Calculations on H_i near the SiO2/4H-SiC(0001) and (000-1) interfaces (structure model 3) (d = 5.0 Å into a-SiO2, interface 1 (4H-SiC Si face, (0001)), 1O bonded at charge +1, 1Si bonded at charge -1) with HSE06 (remark: one site in one model; a metastable level; this method missed its lab check) yield a transition level above valence band of 4H-SiC (+1/0) of 2.64 eV, a transition level below conduction band of 4H-SiC (+1/0) of 0.49 eV, a transition level above valence band of amorphous SiO2 (+1/0) of 5.31 eV, a transition level below conduction band of amorphous SiO2 (+1/0) of 2.16 eV, a transition level above valence band of 4H-SiC (0/-1) of 1.48 eV and a transition level below conduction band of 4H-SiC (0/-1) of 1.65 eV.